Computed values

At the a learned potential, which relaxed it where DFT didn't level, NiPtBeSi₂ (P3m1, No. 156) shows an equilibrium volume predicted by a machine-learned interatomic potential of 12.56 A^3/atom, a formation energy (MLIP relaxation, no DFT) of -0.423 eV/atom and an E_hull (ML potential only, no DFT relaxation) of 99 meV per atom.
According to HSE06 hybrid DFT, scheelite calcium tungstate has a theoretical direct gap Eg^dir of 5.71 eV.
At the r2SCAN meta-GGA level, alpha-quartz SiO2 (P3221) (element: Si, hole: whole) shows an energy separation from the first inflection point to the first maximum of 0.5 eV.
According to HSE06 hybrid DFT, LiLa2TaO6 (R-3) has a formation energy per atom of -3.21 eV/atom.
At the r2SCAN+rVV10 level, RbFeS2 (Immm) shows a formation energy per atom of -1.05 eV/atom.
According to r2SCAN meta-GGA, Na2ZnTiO4 (P2/c) has an ion-clamped dielectric constant (r²SCAN) of 4.05.
At the r2SCAN with spin-orbit coupling level, SrCaSn (Pnma, No. 62) (temperature: 600, doping: 18) shows an electron conductivity effective mass at n = 10¹⁸ cm⁻³ and 600 K of 0.31 mₑ, a power factor S²σ at optimal electron doping at 600 K for a relaxation time of 10 fs of 24.5 μW/(cm K²), an n-type PF_max (best axis, 600 K, τ = 10 fs) of 31.2 μW/(cm K²), an inertial effective mass at 600 K for hole doping of 10¹⁸ cm⁻³ of 0.83 mₑ, a maximum p-type power factor at 600 K (τ = 10 fs) of 11.3 μW/(cm K²) and a (S²σ)_max for hole doping along the highest-PF axis (CRTA, τ = 10 fs, T = 600 K) of 26.4 μW/(cm K²).
According to r2SCAN meta-GGA, CaCdGe (P6̄2m, No. 189) has a formation energy per atom of -0.58 eV/atom.
At the r2SCAN meta-GGA level, LuCuZnS₃ (R3m, No. 160) shows a net magnetization of 0.00 μ_B/atom.
According to DFT (PBEsol), SrTl₇ (Fm3̄m, No. 225) (wavelength: 532, thickness: 10) has a minimum ħω_p over polarizations of 6.34 eV, an intermediate-to-maximum principal plasma frequency ratio of 1, a reflectance (532 nm) of 80 %, a localized surface plasmon resonance quality factor −ε1/ε2 at 532 nm of 1.68, a color coordinate L* of 92 and a CIELAB a* of 1.
At the HSE06 hybrid DFT level, LiBaInAs₂ (Cccm, No. 66) shows a theoretical direct gap Eg^dir of 1.02 eV and a ρ of 5.29 g/cc.
According to r2SCAN+rVV10, Li₂TlBi₂ (I4mm, No. 107) has a formation energy per atom of -0.27 eV/atom.
At the r2SCAN meta-GGA level, Cs8Au3 (Pm-3m) shows a theoretical E_gap of 0.00 eV.
At the r2SCAN meta-GGA level, SrGa₂Sn₂ (I4/mmm, No. 139) shows a net magnetization of 0.00 μ_B/atom.
At the r2SCAN meta-GGA level, CuTe2 (Pa-3) shows a formation energy per atom of -0.01 eV/atom.
At the r2SCAN meta-GGA level, CsCl-type AgZn shows a ρ of 9.29 g/cc, an energy relative to competing phases of 17 meV per atom, a crystal binding energy relative to isolated atoms of 2.20 eV/atom and a total density of states (TDOS) at EF of 0.23 per eV per atom.
According to Boltzmann equation in r2SCAN, with Rb's mass set to 43, Rb₂Cd₃O₄ (C2/c, No. 15) (temperature: 300, mass of: Rb, mass: 43.0) has a directionally averaged κL at room temperature from the r2SCAN phonon BTE with one element's mass altered of 1.05 W/mK, a maximum directional κL at room temperature from the r2SCAN phonon Boltzmann transport equation with one element's mass modified of 1.41 W/mK, a r2SCAN BTE phonon thermal conductivity κph in the direction of poorest heat conduction at room temperature, with one element assigned a different mass of 0.83 W/mK, a lattice thermal conductivity anisotropy κ_max/κ_min at room temperature with one element's mass changed (BTE, r2SCAN) of 1.70, an orientationally averaged lattice thermal conductivity κl at room temperature with monoisotopic elements and mass substitution on one species (Peierls–Boltzmann equation, r2SCAN) of 1.05 W/mK and an average frequency-normalised phonon broadening at room temperature from Boltzmann transport in r2SCAN with a modified mass for one element of 5.8 %.
According to r2SCAN+rVV10, Sc₂NCl (P6₃/mmc, No. 194) has a formation energy per atom of -1.95 eV/atom.
According to r2SCAN meta-GGA, Ta₂O₄ICl (Amm2, No. 38) has an εs of 71.4.
According to DFT (PBE), potassium tetrachloropalladate(II) (P4/mmm, No. 123) has a net magnetization of 0.00 μ_B/atom.
According to HSE06 hybrid DFT, CoVO₄ (Cmmm, No. 65) has a theoretical E_gap of 0.76 eV.
According to r2SCAN+rVV10, cubic rubidium lead fluoride has a formation energy per atom of -2.65 eV/atom.
According to r2SCAN+rVV10, gallium antimonide (I4̄m2, No. 119) has a theoretical E_gap of 0.00 eV. Experimentally, GaSb (sphalerite, F-43m) has a band gap of 0.72 eV.
At the r2SCAN meta-GGA level, RuIrSb₂ (P2₁/c, No. 14) shows a ρ of 11.91 g/cc, an energy relative to competing phases of 101 meV per atom, a crystal binding energy relative to isolated atoms of 4.83 eV/atom and a total density of states (TDOS) at EF of 0.19 per eV per atom.